Simulation summary

According to r2SCAN+rVV10, an N atom (bonded to H, C and Si, and to Si of the surface; donating an H bond to N; N-C 1.56 Å, N-Si 1.93 Å, N-surface Si 1.86 Å) of intact adsorbed SiH2(NHtBu)2 on bare β-Si3N4(0001) (coverage 0.67 per nm²) (remark: the surface is metastable, as it has a lower form; partly dissociated, with a bond stretched by over 18%; at best metastable, as a reacted form is lower) has an interatomic distance between bonded N and H atoms of 1.04 Å, a donated H-bond length (H···N) of 2.08 Å and a height along the surface normal, measured from the adsorbate-free slab's topmost heavy atom of 1.2 Å. At the HSE level, a nearest-neighbor Ge_Y–Hf_Y pair in C-type yttrium oxide (charge -1, spin 1/2, on the Y site with 6 O at a mean 2.28 Å and the Y site with 6 O at a mean 2.28 Å, about C1 symmetry, nucleus: Y with 6 O at 2.27 to 2.33 Å, 3.3 Å from the atom with the most spin) (remark: the isotropic part lacks core polarization) shows an isotropic HFCC of ⁸⁹Y of -0.83 MHz and an anisotropic ⁸⁹Y hyperfine parameter b (A∥ = a + 2b) of -0.80 MHz. According to r2SCAN on HSE06 geometries, a nearest-neighbor N_O–N_O pair in ordered Hf0.5Zr0.5O2 [#7] (polar orthorhombic phase, Hf and Zr in alternate (001) planes, charge +3, spin 1/2, on the O site with 2 Hf and 1 Zr at a mean 2.11 Å and the O site with 2 Hf and 2 Zr at a mean 2.19 Å, about C1 symmetry, nucleus: O with 2 Zr at 2.14 to 2.31 Å and 2 Hf at 2.19 Å, 4.39 Å from the atom with the most spin) (remark: in a test radical the isotropic part was over 25% off the all-electron value) has a Fermi contact hyperfine coupling a_iso of ¹⁷O of -3.44 MHz and a uniaxial hyperfine constant b of the oxygen-17 nucleus (A∥ = a + 2b) of -1.34 MHz. According to r²SCAN, beryllium oxide [#186] (wurtzite-type, stretched along [10-10] with transverse and shear stresses relaxed to zero) has a σ_true at 1% tensile strain of 4.07 GPa, a σ_true at 2.5% tensile strain of 9.94 GPa, a σ_true at 5% tensile strain of 19.0 GPa, a σ_true at 7.5% tensile strain of 26.9 GPa, a σ_true at 10% tensile strain of 33.5 GPa and a σ_true at 12.5% tensile strain of 37.7 GPa.